ordered W0.8Mo0.2 (No. 166)
functional: GGA-PBE
near-Fermi-level density of states (DOS, window half-width ≈ 0.2 eV): 0.490 states/eV per atom

PdNiGe2 (Pmc21), (010) surface, 17.8 Å film
functional: DFT-LDA
near-Fermi-level density of states (DOS, window half-width ≈ 0.2 eV): 0.399 states/eV per atom

titanium monosilicide, slab cut parallel to the (010) plane, around 9 angstroms thick, outermost silicon swapped out for copper
functional: DFT-LDA
near-Fermi-level density of states (DOS, window half-width ≈ 0.2 eV): 0.888 states/eV per atom

L12 AuPd3, (111) surface plane, 4.5-Å-thick slab
functional: GGA-PBE
near-Fermi-level density of states (DOS, window half-width ≈ 0.2 eV): 1.605 states/eV per atom

ruthenium metal, (0001) surface plane, 6.4-Å-thick slab
functional: r²SCAN
near-Fermi-level density of states (DOS, window half-width ≈ 0.2 eV): 0.900 states/eV per atom

Co2 Cr1 O6 Pd3 (No. 12), (010) surface plane, 4.3-Å-thick slab
functional: GGA-PBEsol
remark: doubtful
near-Fermi-level density of states (DOS, window half-width ≈ 0.2 eV): 0.724 states/eV per atom

Ta2MoCo (Fm-3m)
functional: DFT-LDA
near-Fermi-level density of states (DOS, window half-width ≈ 0.2 eV): 0.868 states/eV per atom
⟨vF⟩: 3.038 10⁵ m/s
spin polarisation in the vicinity of the Fermi level: 25.72 %
largest local magnetic moment (spin contribution): 0.769 Bohr magnetons

molybdenum mononitride (No. 194), (11-20) surface plane, 4.2-Å-thick slab
functional: DFT-LDA
near-Fermi-level density of states (DOS, window half-width ≈ 0.2 eV): 0.470 states/eV per atom

Co1 Ru1 Si2, slab cut parallel to the (001) plane, thickness: approx. 9 Å
functional: DFT-LDA
near-Fermi-level density of states (DOS, window half-width ≈ 0.2 eV): 0.476 states/eV per atom

In (I4/mmm)
functional: DFT-LDA
near-Fermi-level density of states (DOS, window half-width ≈ 0.2 eV): 0.448 states/eV per atom
⟨vF⟩: 14.65 10⁵ m/s

nickel, slab cut parallel to the (111) plane, around 10 angstroms thick, outermost nickel swapped out for iron
functional: GGA-PBE
near-Fermi-level density of states (DOS, window half-width ≈ 0.2 eV): 1.337 states/eV per atom
spin polarisation in the vicinity of the Fermi level: -61.34 %
largest local magnetic moment (spin contribution): 2.468 Bohr magnetons

Al2 Mn1 Ni1 (No. 123), (110) surface plane, 5.9-Å-thick slab
functional: DFT-LDA
near-Fermi-level density of states (DOS, window half-width ≈ 0.2 eV): 0.839 states/eV per atom
spin polarisation in the vicinity of the Fermi level: -20.25 %
largest local magnetic moment (spin contribution): 2.786 Bohr magnetons

hcp cadmium metal, (10-10) surface plane, 7.6-Å-thick slab
functional: GGA-PBEsol
remark: doubtful
near-Fermi-level density of states (DOS, window half-width ≈ 0.2 eV): 0.411 states/eV per atom

β-LiPb (Pm-3m), (110) surface, 5.0 Å film
functional: revPBE
near-Fermi-level density of states (DOS, window half-width ≈ 0.2 eV): 0.574 states/eV per atom

FeB-type lanthanum monosilicide
functional: WC
near-Fermi-level density of states (DOS, window half-width ≈ 0.2 eV): 0.908 states/eV per atom

nickel trialuminide (No. 12), (010) surface plane, 4.2-Å-thick slab
functional: GGA-PBEsol
near-Fermi-level density of states (DOS, window half-width ≈ 0.2 eV): 0.483 states/eV per atom

Cu2 Mn1 Sn1 (No. 40), (100) surface plane, 8.5-Å-thick slab
functional: GGA-PBE
remark: not the ground state
near-Fermi-level density of states (DOS, window half-width ≈ 0.2 eV): 0.706 states/eV per atom
spin polarisation in the vicinity of the Fermi level: -32.22 %
largest local magnetic moment (spin contribution): 3.769 Bohr magnetons

Cu5 W1 (No. 182), (10-10) surface plane, 3.9-Å-thick slab
functional: GGA-PBE
near-Fermi-level density of states (DOS, window half-width ≈ 0.2 eV): 0.519 states/eV per atom

Cu1 Ni2 Zn1 (No. 225), (110) surface plane, 4.0-Å-thick slab
functional: WC
remark: doubtful
near-Fermi-level density of states (DOS, window half-width ≈ 0.2 eV): 0.928 states/eV per atom

elemental mercury, slab cut parallel to the (001) plane, around 8 angstroms thick, outermost mercury swapped out for indium
functional: GGA-PBE
remark: doubtful
near-Fermi-level density of states (DOS, window half-width ≈ 0.2 eV): 0.552 states/eV per atom

theta-tantalum mononitride, (11-20) surface plane, 10.2-Å-thick slab
functional: GGA-PBE
near-Fermi-level density of states (DOS, window half-width ≈ 0.2 eV): 0.418 states/eV per atom

Ge1 Nb1 Sb1 (No. 129), (100) surface plane, 3.7-Å-thick slab
functional: GGA-PBEsol
near-Fermi-level density of states (DOS, window half-width ≈ 0.2 eV): 1.042 states/eV per atom

L12 MnNi3 (No. 221)
functional: GGA-PBE
near-Fermi-level density of states (DOS, window half-width ≈ 0.2 eV): 1.040 states/eV per atom
spin polarisation in the vicinity of the Fermi level: 7.53 %
largest local magnetic moment (spin contribution): 3.096 Bohr magnetons
observed: ordered moment = 3.2 μB (for Mn, ordered alloy)

Ag1 Ti1 (No. 129), (100) surface plane, 5.7-Å-thick slab
functional: r²SCAN
near-Fermi-level density of states (DOS, window half-width ≈ 0.2 eV): 0.943 states/eV per atom

Ti1 W1 (No. 65), (100) surface plane, 7.9-Å-thick slab
functional: GGA-PBEsol
near-Fermi-level density of states (DOS, window half-width ≈ 0.2 eV): 1.257 states/eV per atom

Ti2AlN (P63/mmc), (11-20) surface, 6.0 Å film
functional: r²SCAN
near-Fermi-level density of states (DOS, window half-width ≈ 0.2 eV): 0.622 states/eV per atom

Ge1 Si1 W1 (No. 65)
functional: GGA-PBE
near-Fermi-level density of states (DOS, window half-width ≈ 0.2 eV): 0.168 states/eV per atom

MnPSe3 (C2/m), sheet, 2 layers
functional: DFT-LDA
near-Fermi-level density of states (DOS, window half-width ≈ 0.2 eV): 0.365 states/eV per atom
spin polarisation in the vicinity of the Fermi level: 43.43 %
largest local magnetic moment (spin contribution): 4.436 Bohr magnetons

Cd1 Pb1 Pt1, slab cut parallel to the (110) plane, around 9 angstroms thick, outermost cadmium swapped out for mercury
functional: DFT-LDA
remark: doubtful
near-Fermi-level density of states (DOS, window half-width ≈ 0.2 eV): 0.493 states/eV per atom

ordered NbAs0.5P0.5 (No. 44)
functional: WC
remark: doubtful
near-Fermi-level density of states (DOS, window half-width ≈ 0.2 eV): 0.186 states/eV per atom

ordered Hf0.5Zr0.5, slab cut parallel to the (11-20) plane, around 8 angstroms thick, outermost hafnium swapped out for aluminum
functional: DFT-LDA
near-Fermi-level density of states (DOS, window half-width ≈ 0.2 eV): 1.302 states/eV per atom

MgIr2Si (Fm-3m), (110) surface, 8.4 Å film
functional: r²SCAN
near-Fermi-level density of states (DOS, window half-width ≈ 0.2 eV): 0.456 states/eV per atom